Calculated properties

| Formula | Functional | Remark | E(substitutional Te) − E(most stable Te state there) [eV] | Substitutional tellurium–rhodium vacancy pair energy relative to the most stable tellurium state there [eV] |
|---|---|---|---|---|
| Te diffusing along the Σ11 (113)[1-10] STGB of fcc Rh | PBEsol | the same calculation in r2SCAN missed its lab check | 0.00 | 1.08 |